{"compound": "Mo2Nb3C2N3", "space_group": "Amm2", "method": "PBE", "formation energy per atom [eV/atom]": -0.7}
{"compound": "scandium indium oxide ScInO3", "space_group": "R3c", "method": "RPBE", "formation energy per atom [eV/atom]": -2.5}
{"compound": "scandium aluminum nitride Sc5AlN6", "space_group": "P-6m2", "method": "WC", "formation energy per atom [eV/atom]": -2.1}
{"compound": "MgZnO2", "space_group": "Cm", "method": "LDA", "formation energy per atom [eV/atom]": -2.2}